First-principles data

compound, space group, method, atomic volume [Å^3/atom]
BaHo₄O₁₇Si₅, #11, DFT-r2SCAN, 13.2